Within DD-RSH-CAM, a Na atom occupying a Si lattice site in Si₂CN₄ (Aea2) is found to have a shortest Na–N separation, defect charge -2 of 2.22 angstrom, an off-center distance of the Na dopant, charge state -2 of 0.85 angstrom, a shortest Na–N separation, defect charge -3 of 2.22 angstrom and an off-center distance of the Na dopant, charge state -3 of 0.68 angstrom.